First-principles data

Formula & Symmetry & System & Method & Density of states within about 0.4 eV of the Fermi energy [states/eV per atom] \\
\hline
AlB2Sb2P & P3m1 & - & PBEsol & 0.225 \\
LaRu3Si2 & P6/mmm & starting from the P63/m structure & LDA & 0.849 \\